Computed values

wurtzite ZnO (P6₃mc, hexagonal), manganese atom occupying a zinc lattice site (Mn_Zn), net magnetization 3 μB (q = +2), 4 μB (q = +1); HSE; mass-weighted displacement ΔQ between charge states +2 and +1 1.86 amu^½ Å; max. atomic displacement, +2/+1 0.18 Å
monoanion [Ta(C₂O₄)(OH)₄]⁻ in water solution, distorted octahedral, singlet, ligand bound by 2 carboxyl O; ligand, in any protonation state: oxalate; ωB97M-V/SMD//B3LYP-D4 with no outer waters; highest occupied MO energy -10.064 eV; lowest unoccupied molecular orbital (LUMO) energy (state may be diffuse) 0.739 eV; implicit-solvent free energy of solvation -276.5 kJ mol⁻¹; dipole moment relative to the centre of mass 9.68 D
α-PbO₂-type TiO₂ supercell of 8 formula units with 1 Ti replaced by Sc and another 1 by V, most stable configuration found, fully relaxed cell; r2SCAN+rVV10 (remark: this method missed its lab check; these methods wrongly put other TiO2 phases below rutile; the α-PbO2-type cell's phonons weren't tested); E − E_rutile -40.5 meV per formula unit
hydroxylated monoclinic ZrO2(-111), with 4.5 bridging OH per nm², reaction O-H* + MoO2Cl2 → O-MoO2Cl* + HCl at a full inhibitor layer of bis(dimethylamino)dimethylsilane (bound by SiMe2(NMe2)2 + H* → SiC4H12N* + C2H7N; 2.3 per nm²), less one molecule per cell,, 1.33 nm² cell; optB88-vdW//r2SCAN+rVV10 (remark: not checked against measurements); energy of the adsorbed products relative to the separated reactants -2.35 eV; ΔE, separated reactants → separated products -1.92 eV
Al6Re (Cmcm), randomly placed Al atoms on Re sites, 6.1 per 100 lattice sites, or 43% of the Re sites, atoms at rest, averaged over directions; PBEsol + Kubo-Greenwood (remark: not checked against measurements; the perfect host distorts too); ρ_res 80.8 micro-ohm cm; concentration-normalised residual resistivity of the defects 13 μΩ cm per % of sites
elementary step *Al(N(CH₃)₂)(Me-amd) → *Al(Me-amd) + *N(CH₃)₂ over Al/Co-terminated CoAl(110), Me-amd: N,N'-dimethylacetamidinate; harmonic transition-state theory on RPBE//rev-vdW-DF2; log10(k_1/s⁻¹), forward step, T = 200 °C 4.5; log10(k_1/s⁻¹), forward step, T = 300 °C 6.0; log10(k_1/s⁻¹), forward step, T = 400 °C 7.0; log₁₀(k_−1/s⁻¹), reverse step, per site with θ = 1 for each reacting adsorbate, T = 300 °C 7.1
Ti₂GaN (P6₃/mmc, hexagonal), r2SCAN-optimized geometry; LAK + Boltzmann transport with a constant mean free path (remark: the same calculation in r2SCAN missed its lab check); apparent Hall density at T = 295 K based on the magnitude of the average R_H 2.54 ×10²² cm⁻³; Hall mobility per nanometre of carrier mean free path (T = 295 K) 1.68 cm²/(V s)
the gas-phase dissociation dmae → (CH3)2NCH2CHO + H, parent molecule: 2-dimethylaminoethoxyl radical; CCSD(T)//ωB97X-D3(BJ) (remark: not checked against measurements); BDE at 0 K 0.70 eV
amorphous InGaZnO₄ quenched at 3 K/ps, O atom (bonded to 1 In, 1 Ga and 2 Zn at 1.87 to 2.18 Å), pristine, quenched model 1; LAK on r2SCAN geometries (remark: such values missed their lab check; a learned potential made the glass); NQCC C_Q for ¹⁷O -2.30 MHz
the product complex of the gas-phase ligand exchange InF3 + AlH(CH3)2 → InHF2 + Al(CH3)2F, singlet; ωB97M-V//ωB97X-D3(BJ) (remark: not checked against measurements); H_rel (298 K, separated reactants as zero) -374.9 kJ mol⁻¹
a-GaZnO (Ga:Zn = 5:1), O atom (bonded to 3 Ga; 2.73 Å from the defect) at an O vacancy holding one H (charge +1; as H on metal; the missing O was bonded to 3 Ga; nearest metals Ga at 1.8 Å, Ga at 2.0 Å, Ga at 2.0 Å, Zn at 3.2 Å and Ga at 3.4 Å); HSE06 on r2SCAN geometries (remark: such values missed their lab check; a learned potential made the glass; includes a lasting rearrangement of the glass); NQCC C_Q for ¹⁷O 5.83 MHz
wurtzite-type Ga₀.₇₅Sc₀.₂₅N with gadolinium substituted on 8.33% of the cation sites, zero external stress, random alloy modelled by one Ga₃₂Sc₁₂Gd₄N₄₈ SQS; r²SCAN (remark: not checked against measurements); electromechanical coupling coefficient k_t² 10.0 %
clean (100) facet of the cubic polymorph of TaN (distorted structure), C atom (in CHO2; bonded to H and 2 O) of reacted HCOOH (split into CHO2 (on Ta) and H (on N)), areal coverage of 0.65 per square nanometer; PBEsol ΔSCF on r2SCAN+rVV10 geometries (remark: its lab check passed, but had no case like this; the thin slab distorts; the surface is metastable, as it has a lower form; the slab is probably too thin, so it may be 0.4 eV off; other products may be lower); Fermi-referenced C 1s XPS binding energy calibrated to a single measured peak 287.44 eV
added Sb atom in a-W₂N, initially placed in the largest voids and relaxed, averaged over sites; r²SCAN (remark: this method missed its lab check; a learned potential made the glass; other atoms move most in some hops; the glass settled further at some sites; single hops understate the barrier to diffusion); minimum migration energy for one hop 2.62 eV; saddle-point solution energy of the lowest-barrier hop vs. bulk Sb 3.22 eV
Ru(0001) fully covered with fcc-site H, C atom (in C4H10AlO; bonded to 3 H and C; one of 2 alike) of reacted AlMe2(OiPr) (split into C4H10AlO (on Ru) and CH4 (with H from the slab, with no bond to the surface)), areal coverage of 0.99 per square nanometer; r2SCAN ΔSCF on r2SCAN+rVV10 geometries (remark: not checked against measurements; other products may be lower; the hole is probably overscreened in this small cell); core-level C 1s binding-energy shift (relative to C bonded to 3 H and C in gaseous AlMe2(OiPr), after adding the adsorbate-free surface's work function) -0.64 eV; final-state (screening) part of the C 1s shift (relative to C bonded to 3 H and C in gaseous AlMe2(OiPr), after adding the adsorbate-free surface's work function) -1.48 eV
the gas-phase dissociative electron attachment e⁻ + GeMe2Br2 → GeMeBr2⁻ + CH3; B2GP-PLYP-D3(BJ)//ωB97X-D3(BJ) (remark: not checked against measurements); thermodynamic energy threshold E_thr at 0 K 0.33 eV